Relaxed structures from a DFT study of Hf on Al's site next to Hf on Al's site in Al2O3 (C2/m)

They can include metastable forms and reference structures, such as a clean host or a free molecule. Learned potentials proposed many of the starting structures, and made any amorphous part.

A periodic cell (Al74Hf2O114), relaxed in DD-r2SCAN (33.2% exact exchange):
190
Lattice="1.3586 11.5454 -5.41 -10.3475 5.7727 -5.41 3.1359 7.2159 10.82" pbc="T T T"
Al -8.107 17.127 -9.162
O -7.919 11.52 -7.53
O -7.893 14.41 -7.521
O -7.857 17.258 -7.458
Al -5.142 12.98 -7.022
Al -5.171 15.889 -7.018
O -4.245 14.442 -6.764
O -4.231 11.527 -6.733
Al -2.449 14.434 -6.47
Al -8.249 10.089 -6.374
Al -8.207 12.975 -6.406
Al -8.222 15.844 -6.358
O -6.427 10.088 -5.768
O -0.567 11.441 -5.807
O -6.394 13.003 -5.771
O -6.437 18.774 -5.768
O -6.415 15.87 -5.745
O -8.424 8.655 -5.057
O -8.321 11.607 -5.083
O -2.618 12.968 -5.102
O -2.623 15.899 -5.102
O -2.551 10.072 -5.04
O -8.385 14.446 -5.034
Al -6.559 5.77 -4.449
Al -6.621 8.66 -4.416
Al -0.714 10.023 -4.418
Al -6.546 11.546 -4.441
Al -6.576 14.436 -4.416
Al -6.59 17.327 -4.42
Al -6.6 20.206 -4.429
Hf -0.57 13.038 -4.315
O -4.781 8.661 -4.097
O 1.136 10.033 -4.071
O -4.752 11.543 -4.09
O 1.391 12.768 -4.062
O -4.768 14.43 -4.08
O -4.77 17.329 -4.092
Al -3.843 7.224 -3.814
Al -3.833 10.094 -3.803
Al -3.829 12.996 -3.798
Al -3.845 15.877 -3.804
O -6.928 4.334 -3.31
O -6.917 7.202 -3.306
O -1.036 8.603 -3.285
O -6.915 10.117 -3.301
O -6.92 12.983 -3.295
O -6.906 15.884 -3.291
O -6.92 18.77 -3.297
O -6.92 21.641 -3.29
O -1.07 11.365 -3.198
O -1.537 14.429 -3.084
O -3.468 4.356 -2.144
O -3.461 7.231 -2.122
O -3.461 10.1 -2.105
O -3.501 12.964 -2.088
O -3.504 15.9 -2.094
O -3.451 18.765 -2.112
Al -0.633 5.787 -1.616
Al -6.527 7.225 -1.61
Al -0.637 8.641 -1.593
Al -6.53 10.103 -1.604
Al -6.524 12.987 -1.596
Al -6.51 15.883 -1.601
Al -6.516 18.769 -1.606
Al -6.506 21.64 -1.599
Al -0.647 11.487 -1.528
Al -0.724 14.431 -1.528
Al -0.65 17.377 -1.534
O 0.252 12.985 -1.412
O 0.249 15.879 -1.415
O 0.259 4.324 -1.299
O -5.599 5.787 -1.33
O 0.312 7.211 -1.315
O -5.597 8.664 -1.317
O 0.309 10.066 -1.27
O -5.607 11.541 -1.299
O -5.601 14.431 -1.303
O -5.597 17.331 -1.301
O -5.576 20.202 -1.313
Al -3.771 5.789 -0.998
Al -3.768 8.663 -0.987
Al -3.782 11.538 -0.977
Al 2.112 12.988 -1.012
Al -3.782 14.432 -0.985
Al -3.774 17.327 -0.982
Al -3.749 20.2 -0.992
O -2.009 2.885 -0.552
O -1.924 5.873 -0.404
O -1.928 8.686 -0.363
O -7.801 10.098 -0.354
O -1.948 11.553 -0.339
O -7.786 13.004 -0.337
O -1.973 14.433 -0.308
O -1.948 17.314 -0.343
O 1.917 14.436 0.343
O -3.912 7.243 0.361
O -3.921 10.11 0.366
O 1.936 11.563 0.367
O -3.93 12.985 0.377
O -3.928 15.875 0.375
O -3.912 18.752 0.363
O -3.899 21.619 0.358
Al -2.073 7.292 0.982
Al -2.104 10.136 0.992
Al -7.962 11.537 0.991
Al -2.125 13.002 1.011
Al -2.124 15.875 1.009
Al -2.105 18.754 0.992
Hf -1.931 4.279 1.093
O 0.03 4.55 1.344
O -0.224 7.284 1.333
O -6.133 8.659 1.317
O -0.273 10.155 1.32
O -6.139 11.537 1.323
O -0.28 13.011 1.288
O -6.135 14.425 1.326
O -0.282 15.876 1.285
O -6.131 17.297 1.32
O -0.283 18.747 1.307
O -6.12 20.155 1.315
Al 0.562 2.886 1.586
Al -5.192 7.221 1.6
Al 0.676 8.737 1.609
Al -5.203 10.098 1.599
Al 0.666 11.586 1.605
Al -5.21 12.98 1.604
Al 0.658 14.446 1.599
Al -5.198 15.859 1.61
Al 0.651 17.312 1.607
Al -5.185 18.722 1.602
Al -5.17 21.57 1.606
Al 0.881 5.962 1.656
O -2.398 8.71 2.116
O -2.419 11.564 2.126
O -2.428 14.438 2.137
O -2.425 17.313 2.123
O -2.411 20.197 2.106
O -2.43 5.952 2.205
O 1.048 2.888 3.289
O 1.082 8.685 3.3
O -4.785 10.092 3.287
O 1.063 11.566 3.293
O -4.802 12.989 3.29
O 1.053 14.435 3.291
O -4.817 15.866 3.303
O 1.039 17.298 3.295
O 1.019 20.176 3.268
O 1.124 5.834 3.361
Al -2.006 8.677 3.808
Al -1.995 11.545 3.807
Al -2.017 14.431 3.821
Al -2.022 17.305 3.814
O -1.057 7.254 4.131
O -1.062 10.109 4.092
O -6.914 11.523 4.092
O -1.077 12.993 4.09
O -6.959 14.423 4.112
O -1.083 15.868 4.095
Al 0.748 4.333 4.399
Al 0.754 10.12 4.42
Al -5.084 11.532 4.404
Al 0.741 12.997 4.423
Al -5.117 14.426 4.442
Al 0.737 15.868 4.43
Al 0.729 18.744 4.42
Al 0.755 7.25 4.456
O -3.288 8.646 5.04
O 2.557 10.111 5.041
O -3.265 11.514 5.036
O 2.554 12.989 5.045
O -3.295 14.429 5.048
O 2.565 15.846 5.055
O -5.193 12.916 5.731
O 0.568 5.766 5.78
O 0.585 8.664 5.774
O 0.583 11.548 5.759
O 0.579 14.424 5.772
Al 2.4 8.65 6.389
Al -3.451 10.094 6.386
Al 2.401 11.539 6.376
Al 2.401 14.399 6.395
O -1.63 10.1 6.714
O -1.625 12.991 6.703
Al -0.712 8.647 6.989
Al -0.7 11.548 6.987
O 2.078 7.209 7.527
O 2.08 10.097 7.487
O 2.086 12.967 7.519
Al 2.499 7.184 9.21
Al 2.501 10.097 9.151

A periodic cell (Al74Hf2O114, charge +2), relaxed in r2SCAN:
190
Lattice="1.3651 11.64 -5.4524 -10.4439 5.82 -5.4524 3.1743 7.275 10.9047" pbc="T T T"
Al -8.389 17.429 -9.286
O -7.998 11.645 -7.59
O -7.989 14.546 -7.579
O -7.988 17.444 -7.576
Al -5.324 13.037 -7.095
Al -5.334 16.064 -7.095
O -4.277 11.647 -6.786
O -4.458 14.551 -6.832
Hf -2.481 14.524 -6.596
Al -8.303 10.189 -6.456
Al -8.337 13.096 -6.448
Al -8.344 15.998 -6.435
O -6.485 10.184 -5.821
O -0.585 11.613 -5.818
O -6.522 13.085 -5.798
O -6.529 16.018 -5.79
O -6.503 18.92 -5.806
O -8.455 8.716 -5.113
O -2.582 10.162 -5.086
O -8.462 11.65 -5.106
O -2.57 13.025 -5.055
O -8.499 14.551 -5.083
O -2.676 16.067 -5.076
Al -6.667 5.835 -4.475
Al -6.641 8.737 -4.469
Al -6.647 11.639 -4.456
Al -0.733 10.126 -4.449
Al -0.703 12.963 -4.436
Al -6.681 14.545 -4.447
Al -6.684 17.475 -4.441
Al -6.661 20.379 -4.447
O -4.82 14.529 -4.158
O -4.818 8.746 -4.135
O 1.103 10.166 -4.123
O -4.817 11.635 -4.132
O 1.126 13.087 -4.105
O -4.845 17.494 -4.131
Al -3.878 7.298 -3.856
Al -3.873 10.188 -3.835
Al -3.891 13.08 -3.815
Al -3.988 16.021 -3.813
O -6.996 4.378 -3.353
O -6.996 7.29 -3.328
O -1.072 8.7 -3.318
O -6.995 10.188 -3.325
O -1.044 11.573 -3.308
O -6.986 13.09 -3.314
O -6.958 16.003 -3.313
O -6.99 18.927 -3.315
O -6.982 21.829 -3.315
O -1.095 14.385 -3.243
O -3.445 4.529 -2.209
O -3.496 7.341 -2.143
O -3.468 10.214 -2.134
O -3.475 13.105 -2.124
O -3.457 16.006 -2.149
O -3.472 18.916 -2.134
Al -0.649 5.835 -1.637
Al -6.595 7.306 -1.618
Al -0.667 8.727 -1.616
Al -6.583 10.202 -1.614
Al -0.663 11.617 -1.596
Al -6.571 13.102 -1.607
Al -6.577 16.007 -1.602
Al -6.567 18.915 -1.614
Al -6.565 21.815 -1.613
Al -0.655 14.502 -1.521
Al -0.647 17.519 -1.508
O 0.25 16.008 -1.416
O 0.279 4.385 -1.293
O -5.666 5.827 -1.347
O 0.277 7.28 -1.32
O -5.643 8.749 -1.328
O 0.277 10.169 -1.317
O -5.634 11.648 -1.33
O 0.292 13.062 -1.304
O -5.628 14.557 -1.331
O -5.629 17.457 -1.33
O -5.627 20.364 -1.325
Al -3.838 5.952 -1.016
Al -3.808 8.789 -1.003
Al -3.798 11.659 -0.989
Al 2.126 13.08 -0.977
Al -3.797 14.554 -0.987
Al -3.797 17.466 -0.999
Al -3.791 20.371 -1.002
O -1.865 2.847 -0.376
O -1.97 5.889 -0.396
O -1.959 8.753 -0.365
O -7.864 10.193 -0.356
O -1.96 11.652 -0.361
O -7.857 13.104 -0.355
O -1.968 14.551 -0.342
O -1.971 17.458 -0.345
O -3.955 7.302 0.366
O -3.953 10.201 0.36
O 1.946 11.645 0.373
O -3.954 13.102 0.366
O 1.942 14.562 0.361
O -3.95 16.004 0.353
O -3.953 18.906 0.356
O -3.946 21.817 0.357
Al -2.107 7.395 0.986
Al -2.12 10.232 0.993
Al -8.019 11.638 1.003
Al -2.129 13.105 1.013
Al -2.131 16 1.016
Al -2.142 18.898 0.992
Hf -2.059 4.391 1.144
O -0.264 7.267 1.335
O -6.187 8.745 1.324
O -0.284 10.199 1.324
O -6.183 11.645 1.326
O -0.287 13.103 1.327
O -6.18 14.553 1.33
O -0.28 15.991 1.295
O -6.182 17.453 1.332
O -0.3 18.869 1.3
O -6.176 20.362 1.33
O -0.083 4.364 1.38
Al 0.794 2.851 1.643
Al 0.783 5.878 1.643
Al -5.256 7.296 1.619
Al 0.654 8.75 1.612
Al -5.245 10.195 1.613
Al 0.654 11.651 1.612
Al -5.243 13.095 1.615
Al 0.665 14.545 1.618
Al -5.233 16.003 1.603
Al 0.663 17.432 1.616
Al -5.239 18.908 1.607
Al -5.227 21.808 1.615
O -2.424 8.787 2.132
O -2.44 11.656 2.136
O -2.446 14.554 2.144
O -2.446 17.451 2.143
O -2.456 20.355 2.101
O -2.459 6.001 2.231
O 1.093 20.189 3.222
O 1.08 8.738 3.311
O -4.828 10.181 3.316
O 1.08 11.635 3.31
O -4.819 13.083 3.316
O 1.074 14.534 3.317
O -4.852 16.007 3.314
O 1.058 17.403 3.321
O 1.09 2.896 3.354
O 1.09 5.835 3.352
Al -2.029 8.757 3.837
Al -2.031 11.645 3.835
Al -2.02 14.538 3.841
Al -2.02 17.44 3.841
O -6.988 11.625 4.129
O -1.079 13.087 4.127
O -6.965 14.516 4.132
O -1.082 15.991 4.129
O -1.066 7.32 4.153
O -1.086 10.199 4.158
Al 0.765 10.189 4.437
Al -5.149 11.631 4.448
Al 0.763 13.084 4.44
Al -5.126 14.535 4.442
Al 0.764 4.365 4.468
Al 0.775 7.292 4.461
Al 0.754 15.958 4.46
Al 0.741 18.794 4.467
O -3.311 8.732 5.089
O 2.584 10.185 5.1
O -3.308 11.628 5.092
O 2.588 13.088 5.088
O -3.312 14.544 5.081
O 2.587 15.989 5.093
O 0.579 5.817 5.816
O 0.605 8.732 5.798
O 0.602 11.639 5.795
O -5.307 13.09 5.807
O 0.594 14.538 5.814
Al -3.495 10.185 6.438
Al 2.431 11.636 6.441
Al 2.432 14.531 6.442
Al 2.431 8.724 6.452
O -1.658 13.128 6.758
O -1.617 10.182 6.869
Al -0.719 8.671 6.961
Al -0.711 11.688 6.974
O 2.106 7.274 7.587
O 2.091 10.183 7.602
O 2.109 13.084 7.577
Al 2.525 7.254 9.287
Al 2.622 10.168 9.266

A periodic cell (Al74Hf2O114, charge +1, net moment 1 μB), relaxed in r2SCAN:
190
Lattice="1.3651 11.64 -5.4524 -10.4439 5.82 -5.4524 3.1743 7.275 10.9047" pbc="T T T"
Al -8.277 17.387 -9.249
O -8.007 11.631 -7.593
O -7.989 14.544 -7.584
O -7.965 17.438 -7.537
Al -5.218 13.087 -7.079
Al -5.233 16.019 -7.076
O -4.277 11.633 -6.786
O -4.302 14.557 -6.815
Al -2.489 14.553 -6.551
Al -8.311 10.184 -6.461
Al -8.31 13.091 -6.458
Al -8.311 15.985 -6.424
O -0.588 11.532 -5.865
O -6.48 10.184 -5.825
O -6.488 13.095 -5.818
O -6.494 16.001 -5.801
O -6.492 18.916 -5.791
O -8.424 8.728 -5.131
O -2.577 10.171 -5.083
O -8.451 11.657 -5.109
O -2.665 13.096 -5.13
O -8.482 14.55 -5.081
O -2.67 16.005 -5.133
Al -6.639 5.82 -4.474
Al -6.617 8.73 -4.484
Al -0.735 10.101 -4.457
Al -6.642 11.636 -4.472
Al -6.667 14.549 -4.453
Hf -0.657 13.113 -4.41
Al -6.658 17.467 -4.442
Al -6.652 20.373 -4.436
O -4.808 8.732 -4.13
O 1.123 10.184 -4.113
O -4.822 11.62 -4.127
O -4.84 14.545 -4.128
O -4.825 17.476 -4.128
Al -3.87 7.278 -3.848
Al -9.532 8.731 -3.763
Al -3.865 10.181 -3.834
Al -3.924 13.091 -3.836
Al -3.93 16.007 -3.838
O -6.99 4.375 -3.335
O -7.006 7.287 -3.334
O -1.052 8.685 -3.313
O -7.006 10.175 -3.33
O -6.983 13.083 -3.323
O -6.971 16.006 -3.319
O -6.977 18.92 -3.309
O -6.974 21.827 -3.306
O -1.073 11.484 -3.234
O -1.306 14.55 -3.059
O -3.511 4.397 -2.159
O -3.493 7.3 -2.141
O -3.481 10.19 -2.127
O -3.501 13.084 -2.133
O -3.5 16.01 -2.136
O -3.475 18.913 -2.133
O -9.308 8.733 -2.049
Al -0.643 5.837 -1.639
Al -6.596 7.291 -1.619
Al -0.653 8.722 -1.606
Al -6.588 10.189 -1.616
Al -6.578 13.094 -1.614
Al -6.567 16.006 -1.616
Al -6.563 18.913 -1.609
Al -6.557 21.814 -1.606
Al -0.646 11.603 -1.536
Al -0.648 17.503 -1.542
Al -0.657 14.553 -1.44
O 0.264 4.37 -1.293
O -5.66 5.837 -1.344
O 0.297 7.276 -1.324
O -5.647 8.738 -1.332
O 0.302 10.16 -1.291
O -5.645 11.637 -1.328
O 0.291 13.083 -1.337
O -5.638 14.547 -1.326
O 0.29 16.023 -1.34
O -5.633 17.459 -1.32
O -5.622 20.363 -1.319
Al -3.829 5.856 -1.031
Al -3.805 8.746 -0.999
Al -3.805 11.642 -0.993
Al 2.138 13.084 -0.955
Al -3.802 14.549 -1.001
Al -3.795 17.461 -1.001
Al -3.782 20.365 -1.003
O -1.998 2.91 -0.573
O -1.958 5.928 -0.417
O -1.952 8.755 -0.364
O -7.857 13.106 -0.355
O -7.854 10.196 -0.338
O -1.963 11.651 -0.343
O -1.983 14.549 -0.295
O -1.962 17.451 -0.349
O -3.953 7.291 0.361
O -3.952 10.193 0.364
O 1.955 11.647 0.382
O -3.958 13.092 0.365
O 1.948 14.555 0.387
O -3.955 16.005 0.362
O -3.944 18.908 0.36
O -3.94 21.817 0.36
Hf -2.027 4.349 1.04
Al -2.109 7.36 0.987
Al -2.122 10.217 1.003
Al -8.016 11.637 1.007
Al -2.141 13.104 1.03
Al -2.141 16.003 1.025
Al -2.126 18.91 0.997
O -0.249 7.277 1.332
O -6.18 8.735 1.33
O -0.277 10.206 1.328
O -6.181 11.64 1.33
O -0.282 13.106 1.322
O -6.182 14.548 1.325
O -0.285 15.993 1.316
O -6.18 17.457 1.324
O -0.286 18.898 1.316
O -6.171 20.357 1.325
O -0.033 1.454 1.411
O -0.037 4.367 1.408
Al -5.243 7.283 1.614
Al 0.664 8.756 1.614
Al -5.241 10.187 1.613
Al 0.663 11.656 1.623
Al -5.246 13.094 1.608
Al 0.665 14.552 1.636
Al -5.244 16.001 1.598
Al 0.654 17.448 1.613
Al -5.231 18.904 1.604
Al -5.225 21.802 1.613
Al 0.794 5.894 1.654
O -2.42 8.773 2.134
O -2.442 11.653 2.145
O -2.446 17.456 2.138
O -2.439 20.364 2.121
O -2.44 5.977 2.212
O -2.455 14.553 2.161
O 1.079 8.74 3.316
O -4.825 10.178 3.315
O 1.075 11.647 3.321
O -4.841 13.093 3.313
O 1.072 14.547 3.332
O -4.861 16.001 3.308
O 1.048 17.435 3.315
O 1.03 20.342 3.293
O 1.108 5.846 3.365
Al -2.024 8.745 3.841
Al -2.019 11.64 3.843
Al -2.012 14.543 3.849
Al -2.024 17.449 3.835
O -1.078 10.191 4.128
O -6.975 11.623 4.13
O -1.077 13.09 4.127
O -1.084 15.999 4.132
O -1.066 7.307 4.156
O -7.006 14.538 4.161
Al 0.758 10.192 4.448
Al -5.135 11.628 4.444
Al -5.135 14.541 4.444
Al 0.724 18.884 4.424
Al 0.773 4.383 4.496
Al 0.765 7.3 4.474
Al 0.757 13.091 4.458
Al 0.752 15.992 4.462
O -3.317 8.724 5.082
O 2.584 10.187 5.073
O -3.307 11.63 5.082
O 2.588 13.091 5.088
O -3.303 14.542 5.082
O 2.593 15.983 5.096
O 0.591 5.82 5.833
O 0.596 8.733 5.814
O 0.594 11.641 5.808
O -5.275 13.074 5.793
O 0.597 14.543 5.819
Al 2.43 8.724 6.427
Al -3.483 10.181 6.442
Al 2.43 11.636 6.421
Al 2.433 14.521 6.445
O -1.643 10.184 6.77
O -1.642 13.106 6.765
Al -0.715 8.717 7.035
Al -0.709 11.646 7.035
O 2.12 10.182 7.541
O 2.112 7.278 7.58
O 2.112 13.076 7.574
Al 2.564 10.181 9.208
Al 2.536 7.246 9.269

A periodic cell (Al74Hf2O114), relaxed in r2SCAN:
190
Lattice="1.3651 11.64 -5.4524 -10.4439 5.82 -5.4524 3.1743 7.275 10.9047" pbc="T T T"
Al -8.195 17.267 -9.236
O -7.998 11.614 -7.588
O -7.972 14.527 -7.58
O -7.937 17.401 -7.519
Al -5.194 13.087 -7.077
Al -5.221 16.019 -7.073
O -4.275 11.622 -6.784
O -4.289 14.56 -6.816
Al -8.287 13.081 -6.457
Al -2.478 14.552 -6.521
Al -8.329 10.171 -6.426
Al -8.302 15.975 -6.41
O -0.579 11.537 -5.854
O -6.492 10.17 -5.814
O -6.458 13.109 -5.817
O -6.477 16 -5.792
O -6.499 18.929 -5.815
O -8.507 8.726 -5.094
O -2.578 10.157 -5.079
O -8.402 11.701 -5.12
O -2.646 13.077 -5.142
O -8.463 14.565 -5.073
O -2.65 16.026 -5.142
Al -6.622 5.817 -4.481
Al -0.725 10.109 -4.451
Al -6.61 11.641 -4.473
Al -6.652 17.469 -4.452
Al -6.661 20.372 -4.462
Al -6.685 8.731 -4.448
Hf -0.58 13.146 -4.352
Al -6.638 14.554 -4.449
O -4.828 8.732 -4.129
O 1.139 10.114 -4.104
O -4.799 11.637 -4.123
O 1.388 12.869 -4.094
O -4.814 14.548 -4.113
O -4.816 17.471 -4.125
Al -3.883 7.283 -3.844
Al -3.873 10.177 -3.834
Al -3.869 13.101 -3.83
Al -3.884 16.007 -3.836
O -6.99 4.369 -3.334
O -6.98 7.262 -3.33
O -1.048 8.676 -3.31
O -6.978 10.2 -3.325
O -6.982 13.09 -3.319
O -6.969 16.014 -3.316
O -6.981 18.924 -3.321
O -6.982 21.819 -3.315
O -1.081 11.466 -3.225
O -1.54 14.548 -3.109
O -3.501 4.391 -2.161
O -3.494 7.289 -2.139
O -3.493 10.182 -2.123
O -3.531 13.071 -2.107
O -3.534 16.029 -2.113
O -3.483 18.918 -2.13
Al -0.64 5.834 -1.628
Al -6.582 7.284 -1.622
Al -0.643 8.712 -1.605
Al -6.585 10.186 -1.616
Al -6.58 13.093 -1.608
Al -6.567 16.013 -1.613
Al -6.573 18.923 -1.617
Al -6.562 21.818 -1.611
Al -0.652 11.583 -1.541
Al -0.726 14.549 -1.539
Al -0.656 17.516 -1.547
O 0.255 13.091 -1.415
O 0.252 16.009 -1.418
O 0.26 4.36 -1.308
O -5.648 5.833 -1.339
O 0.313 7.27 -1.324
O -5.645 8.735 -1.326
O 0.31 10.15 -1.281
O -5.656 11.636 -1.309
O -5.65 14.55 -1.313
O -5.646 17.473 -1.311
O -5.626 20.368 -1.323
Al -3.805 5.834 -1.006
Al -3.801 8.734 -0.997
Al -3.815 11.633 -0.987
Al 2.13 13.095 -1.021
Al -3.815 14.55 -0.995
Al -3.807 17.468 -0.992
Al -3.782 20.365 -1.002
O -2.028 2.909 -0.557
O -1.943 5.919 -0.408
O -1.946 8.756 -0.366
O -7.869 10.18 -0.358
O -1.965 11.647 -0.343
O -7.855 13.111 -0.341
O -1.99 14.551 -0.311
O -1.965 17.456 -0.346
O 1.937 14.555 0.347
O -3.945 7.3 0.364
O -3.954 10.193 0.369
O 1.955 11.658 0.371
O -3.963 13.092 0.379
O -3.96 16.005 0.378
O -3.945 18.905 0.366
O -3.932 21.796 0.361
Al -2.091 7.348 0.991
Al -2.121 10.217 1.001
Al -8.03 11.632 1.001
Al -2.142 13.108 1.02
Al -2.14 16.005 1.018
Al -2.122 18.907 1.001
Hf -1.948 4.312 1.098
O -0.227 7.345 1.342
O -6.185 8.73 1.326
O -0.275 10.238 1.33
O -6.191 11.632 1.332
O -0.281 13.118 1.299
O -6.187 14.543 1.335
O -0.283 16.006 1.296
O -6.183 17.439 1.329
O -0.284 18.901 1.316
O -6.173 20.32 1.325
O 0.02 4.59 1.355
Al 0.554 2.91 1.595
Al -5.237 7.28 1.612
Al 0.682 8.809 1.621
Al -5.247 10.181 1.611
Al 0.673 11.681 1.617
Al -5.254 13.087 1.616
Al 0.665 14.564 1.611
Al -5.243 15.989 1.621
Al 0.658 17.455 1.619
Al -5.23 18.876 1.614
Al -5.216 21.747 1.618
Al 0.883 6.011 1.668
O -2.417 8.779 2.133
O -2.438 11.658 2.143
O -2.443 17.455 2.141
O -2.429 20.362 2.123
O -2.447 5.993 2.221
O -2.446 14.556 2.155
O 1.055 2.912 3.31
O 1.093 8.757 3.325
O -4.825 10.175 3.312
O 1.075 11.661 3.318
O -4.842 13.096 3.315
O 1.065 14.554 3.316
O -4.857 15.996 3.328
O 1.051 17.441 3.321
O 1.032 20.343 3.294
O 1.135 5.881 3.385
Al -2.018 8.747 3.838
Al -2.008 11.64 3.837
Al -2.035 17.447 3.844
Al -2.03 14.549 3.852
O -1.068 10.192 4.124
O -6.971 11.619 4.125
O -1.083 13.099 4.123
O -7.015 14.541 4.145
O -1.089 15.998 4.129
O -1.062 7.311 4.163
Al 0.76 4.368 4.432
Al -5.125 11.627 4.438
Al 0.766 7.309 4.49
Al 0.765 10.203 4.453
Al 0.752 13.104 4.456
Al -5.158 14.545 4.474
Al 0.748 15.999 4.463
Al 0.74 18.899 4.453
O -3.313 8.717 5.079
O 2.584 10.194 5.08
O -3.29 11.608 5.075
O 2.581 13.096 5.084
O -3.321 14.548 5.088
O 2.592 15.977 5.094
O 0.581 5.814 5.826
O 0.597 8.735 5.82
O 0.594 11.643 5.805
O -5.234 13.023 5.778
O 0.59 14.543 5.818
Al 2.428 8.721 6.441
Al -3.474 10.176 6.438
Al 2.429 11.634 6.428
Al 2.428 14.518 6.447
O -1.638 10.183 6.766
O -1.634 13.098 6.755
Al -0.713 8.718 7.044
Al -0.701 11.642 7.042
O 2.108 10.18 7.547
O 2.106 7.269 7.587
O 2.113 13.073 7.579
Al 2.533 10.179 9.225
Al 2.531 7.243 9.283
